Calculated properties

We ran r²SCAN-D4//ωB97X-D3(BJ) on the protonolysis reaction SiHFI₂(g) + HF(g) → SiF₂I₂(g) + H₂(g) and found that its ΔH of reaction at 298 K is -137.3 kJ mol⁻¹.

When the Y–vacancy complex (Y_La–V_O) in hexagonal La₂O₃ in P3̄m1, trigonal (charge +1, spin 1/2, on the O site with 6 La at a mean 2.73 Å, about Cs symmetry, nucleus: La with 6 O at 2.30 to 2.72 Å, with the most spin, mean of 2 alike) is calculated with r²SCAN on HSE06 geometries (remark: the isotropic part lacks core polarization), the isotropic HFCC for lanthanum-139 is 145 MHz and the anisotropic ¹³⁹La hyperfine coupling constant b (A∥ = a + 2b) is 23.1 MHz.

We ran DD-r²SCAN on the vacancy–vacancy complex (V_O–V_Si) in Si₂N₂O in Cmc2₁, orthorhombic (most stable geometry for each charge state) (remark: not checked against measurements) and found that its relaxation volume of the defect with charge -1, electron chemical potential at the VBM is 6.5 Å3 and its trace of the relaxation volume tensor for q = -1, E_F at the CBM is -3.6 Å3.

When Hf_1 on monolayer MoTe₂ is calculated with r²SCAN+rVV10, the shortest distance to an Te atom at the transition state of the lowest-barrier hop is 2.74 angstrom, the height above the topmost atom of the clean surface at the saddle point of the lowest-barrier hop is 1.82 angstrom, the net atomic charge from Bader analysis at the saddle of the easiest hop is 0.88 e and the absolute Hirshfeld spin moment of the adatom at the saddle point of the easiest hop is 2.03 μ_B.

We ran binary-encounter-Bethe (BEB) theory on Hartree-Fock orbitals with an ωB97M-V threshold on gaseous NbF5(thf) (name: pentafluoro(tetrahydrofuran)niobium) (remark: not checked against measurements) and found that its Maxwellian electron-impact ionization rate coefficient at T_e = 2 eV is 7.7e-17 m³/s, its Maxwellian electron-impact ionization rate coefficient at T_e = 3 eV is 1e-15 m³/s, its Maxwellian electron-impact ionization rate coefficient at T_e = 5 eV is 1e-14 m³/s and its Maxwellian electron-impact ionization rate coefficient at T_e = 10 eV is 7.8e-14 m³/s.

When a Ga atom (bonded to 4 O; 2.41 Å from the defect) at interstitial H (charge -1; as a hydroxyl; nearest metals Ga at 2.3 Å, Ga at 2.4 Å, In at 2.5 Å, Ga at 2.6 Å and In at 2.9 Å) in amorphous In-Ga-Zn oxide (In:Ga:Zn = 1:2:1) is calculated with r2SCAN meta-GGA (remark: not checked against measurements; a learned potential made the glass; metals trap two of the electrons, and in HSE06 such forms are almost never as stable as charge +1; includes a lasting rearrangement of the glass; without the cell's charged background, about 0.2 eV higher per unit of positive charge; with the core hole its sign may differ), the initial-state Ga 1s core-level binding energy shift relative to the Ga average in the defect-free film is 0.00 eV and the initial-state Ga 1s core-level binding energy shift relative to the same atom in the defect-free structure is 0.07 eV.

When a wurtzite-phase Zn₀.₆₇Mg₀.₃₃O(0001) layer between two molybdenum (110) contacts held at the same potential (8 layers of cations, ordered alloy, minority-cation zigzag chains, bcc Mo electrode at the film's in-plane lattice constant, monodomain) is calculated with r²SCAN+rVV10 (remark: the same calculation in HSE06 missed its lab check; the electrode is strained by up to 5.3%; an interface reacted; carriers spilled into the film in r2SCAN+rVV10, so barriers and fields reflect a pinned band edge, not the interface), the Schottky barrier for electrons Φ_Bn (P away from the contact) is -0.64 eV, the electron Schottky barrier height with polarization pointing toward the interface is -0.01 eV, the Schottky barrier for holes Φ_Bp (P away from the contact) is 2.78 eV and the Φ_p (P pointing toward the interface) is 2.15 eV.

When the Pd interstitial in Al₇BN₈ in Cm, monoclinic (alloy with ordered site occupancies) is calculated with DD-RSH-CAM (remark: a lower state may be missing; less sure for a partly filled d or f shell; this method missed its lab check), the (4+/2+) level relative to the valence band maximum is 0.60 eV, the (4+/2+) level's depth below the conduction band minimum is 5.30 eV, the (2+/+) level relative to the valence band maximum is 1.18 eV, the (2+/+) level's depth below the conduction band minimum is 4.72 eV, the (+/0) level relative to the valence band maximum is 2.09 eV and the (+/0) level's depth below the conduction band minimum is 3.80 eV.

When the first transition state in the aqueous cleavage of the Ge-O bond of Ge(GeH3)(OH)2-OGeH3 (a cluster model of germanium's native oxide) by H3PO4 (3 further explicit waters, etchant at 1 mol/L, associative path; at this point: Ge-O forms and H transfer) is calculated with ωB97M-V/SMD//B3LYP-D4, the Wiberg bond index of the Ge–O bond to the leaving group is 0.64, the IAO atomic charge at the Ge centre is 1.33 e, the IAO partial charge of the leaving oxygen atom is -0.83 e and the WBI of the forming Ge–O bond is 0.05.

When a (111)-oriented Ga₂O₃ surface in C2/m, monoclinic (β-Ga2O3-type structure, axes b < c < a, β = 104°, 17.9 Å-thick slab relaxed in the 1×1 surface cell, cleaved across a 1.16 Å interplanar gap, O-terminated on both faces) is calculated with r2SCAN meta-GGA (remark: a lower structure may be missing; may be a surface state), the IP (minimum of 2 distinct values) is 6.74 eV and the depth of the highest occupied level below the vacuum level, larger of 2 distinct values is 7.00 eV.

When a regular O atom near the interface of amorphous SiO2 on β-Ga2O3(-201) (1.4 Å into the amorphous SiO2 from interface 1, total charge +1, reaction: among the atoms of O-H, a step that breaks Ga-O and O-H and forms O-H) is calculated with HSE06 hybrid DFT (remark: one path at one site in one model; a more direct path may be much lower; the products have a lower arrangement; not checked against measurements), the E_a,rev is 0.14 eV.

When the O interstitial in Ti₂CN in I4₁/amd, tetragonal (most stable site, O takes a site of N and pushes that atom out, O next to 6 Ti and 1 C, one N atom moved from its own site to a site of C, host C displaced off the lattice sites, O taken from O2 gas) is calculated with RPBE on rescaled r²SCAN geometries (remark: not checked against measurements; the lowest interstitial has a host atom off its site, which may take a high barrier to reach; in the undisturbed crystal it would dissolve less, bind to vacancies much more strongly and perhaps move faster), the solution energy E_sol excluding zero-point energy is 0.86 eV and the ΔE_sol (with r2SCAN ZPE correction) is 0.89 eV.

We ran r2SCAN meta-GGA on a freestanding 2.95-nm-thick (001)-oriented thin film of NbAs in I4₁md, tetragonal (20 atomic planes, different top and bottom terminations (top: Nb), ordered array of 8.3 H adatoms per nm² on the upper surface) (remark: not checked against measurements; magnetic here, unlike the bulk, perhaps spuriously; not relaxed again in its lowest spin state) and found that its adsorption energy per H atom relative to ½ H₂ (negative = bound, no ZPE) is -0.70 eV.

When Al₃Sc in Pm3̄m, cubic (L1_2 structure, equibiaxial tension in the (111) plane with equal in-plane strains, free along the normal) is calculated with r2SCAN meta-GGA, the M_biaxial (small-strain limit) is 234 GPa.

When gaseous Pt(OH)(hfac)⁻ (doublet, anion of: (hexafluoroacetylacetonato)(hydroxo)platinum) is calculated with ωB97X-D3(BJ), the length of the shortest bond between central Pt and ligand O is 1.969 angstrom, the center-to-ligand d_max(Pt–O) is 2.356 angstrom, the smallest angle between two Pt–O bonds at the same Pt atom is 83 deg and the max. bond angle O-Pt-O is 167 deg.

We ran r²SCAN molecular dynamics on one impact of a neutral 50 eV Ar atom on α-quartz SiO₂(0001) with 9.7 geminal silanols per nm², after adding 2.8 HF per nm² (incident along the normal, on a line that passes 1.49 Å from H 2.4 Å above the top and 1.65 Å from O 1.6 Å above the top, slab at 0 K, depths below the host's highest atom, negative above it) (remark: one trajectory, not a mean) and found that its nearest-neighbor distance of the projectile at t = 27.6 fs is 1.49 angstrom, its nearest-neighbor distance of the projectile at t = 29.6 fs is 1.47 angstrom, its nearest-neighbor distance of the projectile at t = 47.8 fs is 1.96 angstrom, its nearest-neighbor distance of the projectile at t = 94.3 fs is 2.45 angstrom, its nearest-neighbor distance of the projectile at t = 175 fs is 2.25 angstrom and its nearest-neighbor distance of the projectile at t = 252.1 fs is 2.95 angstrom.